compound	symmetry	system	method	remark	result
MgZnO2	P3m1	neutral helium interstitial (He_i), simulation box of 36 atoms	r²SCAN	-	maximum host-atom displacement 0.026 Å
TaFeB4	P6/mmm	-	GGA-PBEsol	-	c33 475.4 GPa; c44 204.2 GPa; Poisson's ratio νH in the Hill approximation 0.236; polycrystalline longitudinal sound velocity 7.839 km s⁻¹; aggregate shear-wave velocity VS 4.607 km s⁻¹; θD from elastic constants 761.8 K
WMo8	I4/mmm	neutral carbon interstitial (C_i), supercell of 27 atoms, under tungsten-rich conditions	HSE	doubtful: it includes the strain energy of another functional's geometry	defect formation energy 1.7 eV
Na2LiTlCl6	R3	neutral vacant sodium site (Va_Na) (site 1 of 2), simulation box of 40 atoms	GGA-PBEsol	-	total magnetization of the cell 1 μ_B
ZrNbSb	Pnma	(100) surface, 14.7 Å film	r²SCAN	-	surface energy γ 2.2 J/m2
ScVAu4	P4/mmm	-	r²SCAN	-	density of states within about 0.4 eV of the Fermi energy 0.460 states/eV per atom; electron spin polarization in an energy window around EF 30.52 %; highest spin moment of any atom 2.128 μ_B
CrMoCN	P3m1	-	MACE-MPA-0 (machine-learned potential)	-	lowest zone-centre optic mode frequency (negative when imaginary) 104.0 cm⁻¹
CaAgNi4	I-4m2	-	SevenNet-0 (machine-learned potential)	-	V/N 14 Å3/atom